When the reaction Ru(CH2CHCH2)2(cod)* → Ru(CH2CHCH2)2* + cod* on Ru(0001) precovered with 1.9 CH2CHCH2 per nm² (1.59 nm² cell, cod: 1,5-cyclooctadiene) is calculated with harmonic transition-state theory on rev-vdW-DF2 (remark: this method missed its lab check on clean surfaces' barriers; DFT didn't follow the whole path; the saddle is mainly another motion than the bond's breaking; may be too fast, as any rise to the separated fragments isn't counted), the log10 k_fwd (s⁻¹) at 200 °C is -5.6, the log10 k_fwd (s⁻¹) at 300 °C is -2.0, the log10 k_fwd (s⁻¹) at 400 °C is 0.5 and the log10 of the probability of reaction per impinging gas molecule at 300 °C, provided the layer does not block it is -8.0.

We ran harmonic transition-state theory on rev-vdW-DF2 on the reaction Rh(cod)(Cp)* → Rh(cod)* + (Cp)* on Rh(211) precovered with 7.9 NH per nm² (1.78 nm² cell, cod: 1,5-cyclooctadiene) (remark: this method missed its lab check on clean surfaces' barriers; may be too fast, as any rise to the separated fragments isn't counted) and found that its log10 k_fwd (s⁻¹) at 200 °C is -9.9, its log10 k_fwd (s⁻¹) at 300 °C is -6.1, its log10 k_fwd (s⁻¹) at 400 °C is -3.4 and its log10 of the probability of reaction per impinging gas molecule at 300 °C, provided the layer does not block it is -15.6.